Computed values

* Cr2InSnTi4 (P-4m2, no. 115), (1 1 3) surface: r²SCAN surface energy σ 1.77 J m⁻²
* MgNa4O6W (P-1, no. 2), (0 0 1) surface: r2SCAN+rVV10 surface energy σ 0.90 J m⁻²
* AlCuLa (P-62m, no. 189), (10-11) surface: r2SCAN+rVV10 surface energy σ 1.35 J m⁻²
* pyrochlore gadolinium hafnate, (1 1 0) surface: r²SCAN surface energy σ 1.46 J m⁻²
* BeBrF (Pbcm), (010) surface: r2SCAN+rVV10 surface energy σ 0.10 J m⁻²
* C12Cs4Fe2LiMgN12 (R-3m, no. 166), (10-14) surface: r²SCAN surface energy σ 0.27 J m⁻²
* ZnTiN2 (R-3m), (10-17) surface: r²SCAN surface energy σ 1.25 J m⁻²
* Au3Os5Ta24 (C222, no. 21), (1 0 0) surface: r²SCAN surface energy σ 2.98 J m⁻²
* GeMn6Nb6Si3Zn2 (P-6, no. 174), (11-20) surface: r²SCAN surface energy σ 2.32 J m⁻²
* Ni2Pd2Cu (I4/mmm), (107) surface: r²SCAN surface energy σ 1.77 J m⁻²
* Fe2MnPd (Immm, no. 71), (1 1 0) surface: r²SCAN surface energy σ 1.99 J m⁻²
* H7LaMg2 (P41212, no. 92), (1 0 3) surface: r²SCAN surface energy σ 0.69 J m⁻²